First-principles data

Q: What does vdW-DF2 give for a neutral copper antisite on the rhodium site in Rh2CuAl8 (C2/m) (33-atom host supercell, chemical potentials taken from the elemental phases) (remark: doubtful: it includes the strain energy of another functional's geometry)?
A: The defect formation enthalpy ΔHf is 1.92 eV.

Task: estimate the DFT-PBEsol result for the neutral molybdenum vacancy in ScMo2Fe9 (R-3m) (36-atom host supercell, chemical potentials taken from the elemental phases).
Answer: defect formation enthalpy ΔHf 3.33 eV

Q: What does DFT-PBEsol give for a neutral rubidium antisite on the thallium site (site 1 of 2) in RbScTl2I6 (R3) (30-atom host supercell, chemical potentials taken from the elemental phases)?
A: The defect formation enthalpy ΔHf is -1.81 eV.

Task: estimate the r2SCAN+SOC result for the neutral tungsten vacancy in Nb2WSi6 (C222) (36-atom host supercell, chemical potentials taken from the elemental phases) (remark: doubtful: it includes the strain energy of another functional's geometry).
Answer: defect formation enthalpy ΔHf 3.07 eV

Q: What does DFT-r2SCAN give for the neutral aluminum vacancy in TaRh2Al (I4/mmm) (32-atom host supercell, chemical potentials taken from the elemental phases)?
A: The defect formation enthalpy ΔHf is 2.26 eV.

Q: What does N12 give for the neutral magnesium vacancy (11-fold site) in BaMg6Ag4 (P-6m2) (33-atom host supercell, chemical potentials taken from the elemental phases) (remark: doubtful: it includes the strain energy of another functional's geometry)?
A: The defect formation enthalpy ΔHf is 1.33 eV.

Q: What does DFT-HSE06 give for the neutral tantalum vacancy in Ta3Ni (Pm-3n) (Ni-rich limit, 32-atom supercell) (remark: doubtful: it includes the strain energy of another functional's geometry)?
A: The defect formation enthalpy ΔHf is 2.44 eV.

Task: estimate the DFT-r2SCAN result for a neutral Sr vacancy in SrAsH (P21/m) (48-atom cell, from the pure elements).
Answer: defect formation enthalpy ΔHf 5.23 eV

Q: What does DFT-r2SCAN give for neutral interstitial lithium in Li2MnTeO6 (C2) (30-atom host supercell, chemical potentials taken from the elemental phases)?
A: The defect formation enthalpy ΔHf is -2.46 eV.

Task: estimate the r2SCAN+SOC result for a neutral mercury antisite on the tellurium site (next to 3 Cd and 1 Hg) in Cd4HgS3Te2 (Cm) (30-atom host supercell, chemical potentials taken from the elemental phases) (remark: doubtful: it includes the strain energy of another functional's geometry).
Answer: defect formation enthalpy ΔHf 1.95 eV

Q: What does DFT-PBEsol give for a neutral lanthanum antisite on the yttrium site in La2YNi (Pnma) (32-atom host supercell, chemical potentials taken from the elemental phases)?
A: The defect formation enthalpy ΔHf is 0.00 eV.

Task: estimate the HSE06+D3(BJ) result for a neutral tin antisite on the hafnium site (site 1 of 2) in Hf2TaSnS8 (P3m1) (48-atom host supercell, chemical potentials taken from the elemental phases) (remark: doubtful: it includes the strain energy of another functional's geometry).
Answer: defect formation enthalpy ΔHf 4.28 eV

Q: What does DFT-HSE06 give for a neutral vanadium antisite on the tantalum site (site 2 of 2) in Ta2NbV3N6 (P-6) (36-atom host supercell, chemical potentials taken from the elemental phases) (remark: doubtful: it includes the strain energy of another functional's geometry)?
A: The defect formation enthalpy ΔHf is 0.91 eV.

Q: What does r2SCAN+SOC give for neutral interstitial carbon in Ti3HfCN3 (Amm2) (32-atom host supercell, chemical potentials taken from the elemental phases) (remark: doubtful: it includes the strain energy of another functional's geometry)?
A: The defect formation enthalpy ΔHf is 5.07 eV.

Q: What does PET-OMat-S (machine-learned potential) give for the neutral barium vacancy in Ba2VN3 (Cmcm) (36-atom host supercell, chemical potentials taken from the elemental phases)?
A: The defect formation enthalpy ΔHf is 4.01 eV.

Task: estimate the DFT-r2SCAN result for a neutral Ru vacancy (site 2 of 2) in Sc5Ru4Ga (P4/mmm) (40-atom cell, from the pure elements).
Answer: defect formation enthalpy ΔHf 1.26 eV

Q: What does r2SCAN+D3(BJ) give for the neutral tellurium vacancy in K5AuO2Te (P4/mmm) (36-atom host supercell, chemical potentials taken from the elemental phases)?
A: The defect formation enthalpy ΔHf is 4.48 eV.

Q: What does DFT-r2SCAN give for neutral interstitial calcium in CaPt6B2 (P-31m) (27-atom host supercell, chemical potentials taken from the elemental phases)?
A: The defect formation enthalpy ΔHf is -2.62 eV.

Q: What does DFT-PBEsol give for a neutral O interstitial in Zr5CSb3 (P63/mcm) (36-atom cell, from the pure elements)?
A: The defect formation enthalpy ΔHf is -2.18 eV.

Task: estimate the DFT-HSE06 result for the neutral nickel vacancy in NiAu7 (Fm-3m) (Ni-rich limit, 32-atom supercell) (remark: doubtful: it includes the strain energy of another functional's geometry).
Answer: defect formation enthalpy ΔHf 0.00 eV

Task: estimate the DFT-HSE06 result for the neutral zirconium vacancy (site 1 of 2) in Hf4Zr3N7 (C2/m) (42-atom host supercell, chemical potentials taken from the elemental phases) (remark: doubtful: it includes the strain energy of another functional's geometry).
Answer: defect formation enthalpy ΔHf 2.43 eV

Task: estimate the r2SCAN+D3(BJ) result for the neutral arsenic vacancy (site 1 of 3) in In4Al2P3As3 (Pmm2) (24-atom host supercell, chemical potentials taken from the elemental phases).
Answer: defect formation enthalpy ΔHf 3.56 eV

Task: estimate the rMS-RPBEl result for the neutral silicon vacancy in Y3AuAl3Si2 (P31m) (27-atom host supercell, chemical potentials taken from the elemental phases) (remark: doubtful: it includes the strain energy of another functional's geometry).
Answer: defect formation enthalpy ΔHf 1.78 eV

Q: What does TM give for a neutral phosphorus antisite on the indium site in Pt4InP (P4/mmm) (24-atom host supercell, chemical potentials taken from the elemental phases) (remark: doubtful: it includes the strain energy of another functional's geometry)?
A: The defect formation enthalpy ΔHf is 1.42 eV.